With r²SCAN, we obtain for Ta substituting for Si in 4H-SiC [P63mc] (on the 2a site with 4 C neighbours at a mean 1.88 Å) a distance from the Ta atom to its nearest neighbour, C (charge 0) of 2.03 Å and a displacement of the Ta atom from the lattice site (charge 0) of 0.16 Å.